Calculated properties

| Compound | Space group | Case | Method | Remark | Result |
|---|---|---|---|---|---|
| acid hydrolysis of the Ge–Si bond in the SiGe cluster model Ge(SiH3)2(OH)-SiH3 by aqueous H3O⁺ | - | 3 additional explicit water molecules, 1 M etchant, direct pathway without adduct formation | B3LYP-D4/C-PCM | this method missed its lab check; probably too high, as the hydronium must stay beside the bond; ωB97M-V's barriers for Ge and SiGe are far above those from measured etch rates | free energy difference at 25 °C between the two points that fix the ωB97M-V barrier (upper minus lower) 181.3 kJ mol⁻¹ |
| HCl attack on a GaF2(H2O)-OGa(OH)2(H2O) cluster representing Ga2O3 with Ga–O bond rupture in aqueous medium | - | extra explicit H2O: 3, etchant: 1 mol/L, preassociated, pathway: metal binds incoming ligand first | r2SCAN-D4/SMD//B3LYP-D4 | this method missed its lab check; the metal has fewer neighbors than in many solids, so may react far more easily than its film; the metal may hold too few waters; ωB97M-V's barriers on metals are below measured ones; forms with a further bridge, which can be much lower, were left out | ΔG‡ at 25 °C (maximum rise in G from the reactants or any prior minimum) 35.4 kJ mol⁻¹; decadic logarithm of the Eyring–Polanyi rate per bond in s⁻¹ at 25 °C with the pre-formed etchant complex at 1 mol dm⁻³ 6.6 |
| polar o-phase (Pca21) HfO2 (101) film with 5 layers of metal ions and vacuum on both sides | - | polar c axis, bare surfaces | r2SCAN+rVV10 | this method missed its lab check; it may have no barrier to the lower form; only metastable | expansion (+) or contraction (−) of the 1–2 cation layer spacing relative to bulk (numbering starts at the face the polarization points toward) 1.1 %; expansion (+) or contraction (−) of the 2–3 cation layer spacing relative to bulk (numbering starts at the face the polarization points toward) -6.4 %; expansion (+) or contraction (−) of the 3–4 cation layer spacing relative to bulk (numbering starts at the face the polarization points toward) -0.3 %; expansion (+) or contraction (−) of the 4–5 cation layer spacing relative to bulk (numbering starts at the face the polarization points toward) -6.6 % |
| hydroxylated m-ZrO2(-111) with 4.5 bridging OH/nm² | - | loss peak (mostly the O-H stretch of OH bonded to Hf and two Zr) in the infrared difference spectrum (after less before, reacting groups only, field normal to the surface, 20 cm-1 line width) of the step O-H* + O-HfCl3* → (O)2HfCl2* + HCl (earlier: HfCl4 binds at O-H and loses Cl as HCl), simulation cell of 1.3 nm² | r2SCAN+rVV10 | not checked against measurements; the product may have lower forms | decrease in IR intensity per cell (single-line equivalent, matched by peak height) 2.8 km/mol |
| gaseous Pt(CO)2(py) | - | name: dicarbonyl(pyridine)platinum | G0W0@ωB97X-D3(BJ)//ωB97X-D3(BJ) | not checked against measurements | binding energy of occupied level 25 counted down from the HOMO, degenerate levels counted once 33.8 eV |
| the reaction TaH3Cp2(g) + Si2Cl6(g) + 19/6 H2(g) → TaSi2(s) + 10/3 CH3CCH(g) + 6 HCl(g) | - | - | CCSD(T) with measured sublimation enthalpies and rev-vdW-DF2's formation energy of the solid | - | ΔH_r at 298 K 7.49 eV |
| ZnSe | - | germanium substitutional on zinc, spin-polarized, total moment 1 μB at charge state +1 and 0 μB at charge state 0 | DD-r2SCAN | from an extrapolated curve; such barriers missed their lab check, and real ones can be far lower | height of the crossing point above the initial-state minimum in the configuration coordinate diagram, electron capture at q = +1 0.41 eV |
| second intermediate in the aqueous cleavage of the Hf-O bond of Hf(OSiH3)2(OH)-OSiH3 (a cluster model of a silicate of Hf) by HF2⁻ | - | 3 further explicit waters, etchant at 1 mol/L, a path on which the metal first binds the new group; at this point: with the bond whole and a new group other than water on the metal | B3LYP-D4/C-PCM | - | Hf–O(leaving group) distance 2.093 Å |
| Ga vacancy near the Al2SiO5/GaN(0001) interface | - | 0.8 Å into GaN from interface 1, Ga-face GaN (0001) / Al2SiO5, mixed 3 N, 1 O coordination | TASK | one site in one model; shallow levels aren't counted; the defect moves or rebonds away from this site; includes a wider rearrangement of the stack | stable charge state at the VBM of GaN 3 e; q (E_F at GaN CBM) -3 e |
| bromellite (BeO) | - | palladium interstitial | r2SCAN with HSE06 band edges | a lower state may be missing; less sure for a partly filled d or f shell; the host's gap may be too narrow | charge-state transition level (0/+) referenced to the VBM 4.18 eV; charge-state transition level (0/+) under the CBM 5.38 eV; charge-state transition level (2-/0) referenced to the VBM 7.47 eV; charge-state transition level (2-/0) under the CBM 2.09 eV |
| bcc Mo Σ5 (001) twist grain boundary containing Ga | - | substitutional at the most compressed Mo site, one solute per 0.99 nm² | r2SCAN | this method missed its lab check | segregation energy from substitutional solution in bulk molybdenum (negative when the solute is bound) -0.35 eV |
| non-crystalline SiO2 bearing 4.1 fluorine atoms per nm² | - | etch step (*O)SiF3 + HF(g) + H2O(g) → *OH + H2O(g) + SiF4(g) (HF breaking the last Si-O back bond, with H2O as the proton's relay; once the site has reacted with 2 HF), Si site, reactant r(Si-F) = 1.56, 1.57, 1.57 Å and r(Si-O) = 1.60 Å, rupture of the 1.60 Å bond, A_cell = 1.45 nm² | HSE06-D3(BJ)//r2SCAN+rVV10 with a CCSD(T) cluster correction | r2SCAN+rVV10 missed its lab check on barriers; a higher saddle may lie on the way; one patch of a glass that a learned potential made; one site of one small amorphous model; the saddle covers only part of the step; the saddle may be that of another motion; the surface is metastable, as it has a lower form | activation barrier relative to the adsorbed reactants 0.96 eV; E(TS) − E(separated reactants) -0.03 eV; ΔE‡_rev (adsorbed products → TS) 0.76 eV; overall barrier height (greatest energy of any state above any preceding one, desorption steps included) 1.02 eV |
| HfZrO4 | Pc | Sc on Hf's site next to a vacancy of O, polar orthorhombic phase, Hf and Zr in alternate (001) planes, charge 0, spin 1/2, on the O site with 2 Hf and 1 Zr at a mean 2.11 Å, about C1 symmetry, nucleus: Zr with 6 O at 2.02 to 2.22 Å, with the most spin | HSE06 | - | f component of the site's PAW-sphere spin magnetisation 0.001 electrons |
| InGaZnO4 | P2/m | tin substitutional on gallium complexed with a zinc antisite on the gallium site, row-wise ordering of Ga and Zn, pseudo-C1 defect with charge q = +1 and electron spin S = 1/2 | DD-PBE0 on HSE06 geometries | - | total gallium spin population -0.01 electrons; total indium spin population 0.00 electrons; total oxygen spin population 1.00 electrons; total tin spin population 0.00 electrons; total zinc spin population 0.01 electrons |
| non-polar orthorhombic (Pbcn) HfO2 with La on 6.25% of the cation sites and Ta on 6.25% of the cation sites | - | clamped to the polar phase's (001) plane at -2% biaxial strain, in its own lowest orientation, one quasi-random Hf28La2Ta2O64 cell | r2SCAN+rVV10 | not checked against measurements | pseudocubic lattice parameter, shortest axis 4.957 Å; intermediate edge length of the pseudocubic cell 5.150 Å; pseudocubic long-axis length 5.671 Å |
| a 4-atom Nb cluster on Si(111), with one CH3 on each top Si atom | - | lowest form found, unreacted with the surface | PBEsol | the same calculation in r2SCAN+rVV10 missed its lab check; rests on an intact structure that is metastable against reacting with the surface | energy per atom above the bulk-metal reference 3.47 eV; fragmentation energy into adsorbed clusters of 2 and 2 atoms 5.15 eV |